First-principles data

| Crystal | Symmetry | System | Method | Result |
|---|---|---|---|---|
| ZnHg<sub>4</sub>Se<sub>2</sub>Te<sub>3</sub> | I-4m2, no. 119 | on the lattice of CdHg4Se2Te3 | DFT (LDA) | theoretical energy gap 0.0 eV |
| Ir-Ti compound IrTi<sub>7</sub> | P2/m, no. 10 | - | DFT-PBEsol | density of states within about 0.2 eV of the Fermi energy 1.591 states/eV per atom; energy difference ΔE with respect to the Fm-3m phase -108.2 meV per atom |
| thoreaulite (Ta<sub>2</sub>SnO<sub>6</sub>) | - | -4.5% biaxial strain in the (010) plane | DFT-HSE06 | electron effective mass m* 1.59 m_0 |
| niobium molybdenum silicide Nb<sub>2</sub>MoSi<sub>2</sub> | P4/mbm, no. 127 | - | TPSS | density of states within about 0.2 eV of the Fermi energy 0.607 states/eV per atom |